Calculated properties

In experiments on Ba0.5Sr0.5TiO3 (alloy, Pm-3m), the optical gap is 3.96 eV (film).
Q: What does GGA-PBEsol give for tetragonal BaSrTi₂O₆ (barium strontium titanium oxide) [P4/mmm]?
A: The theoretical band gap is 1.80 eV.